| Formula | System | Functional | Remark | ¹¹⁵In hyperfine tensor average (Axx + Ayy + Azz)/3 [MHz] | ¹¹⁵In hyperfine interaction along the principal axis of weakest coupling [MHz] | ¹¹⁵In A-tensor principal value (middle by absolute value) [MHz] | Principal ¹¹⁵In hyperfine coupling constant of greatest magnitude [MHz] |
|---|---|---|---|---|---|---|---|
| non-crystalline InGaZnO4 formed by cooling at 3 kelvin per picosecond | In atom (neighbours O at 2.05, 2.13, 2.14, 2.20, 2.24 and 2.64 Å; nearest metal Ga at 2.82 Å; 4.5 Å from the defect) at an O vacancy (charge +1; the missing O was bonded to 1 Ga and 2 Zn; nearest metals Ga at 1.5 Å, Zn at 2.0 Å, Zn at 2.0 Å, Ga at 2.9 Å and Ga at 3.0 Å) | HSE06 on r2SCAN geometries | not checked against measurements; a learned potential made the glass; this method's Ga and In couplings were 30 to 70% too small in two measured radicals; the isotropic part lacks core polarization; this form is never the stable one in HSE06 | 61.4 | 59.5 | 59.6 | 65.0 |